O-deficient site (V_O) with 2 H added, close to the monoclinic HfO2(001)/a-SiO2 interface, 0.2 Å into the monoclinic HfO2 from interface 1 by HSE06 (remark: one site in one model; shallow levels aren't counted; the passivant doesn't stay bonded at the defect; the defect moves or rebonds away from this site; a nearby site is lower; a lower state of another sort isn't counted; includes a wider rearrangement of the stack) => stable charge state (EF at VBM of monoclinic HfO2) 4 e, q_stable (EF at CBM of m-HfO2) -2 e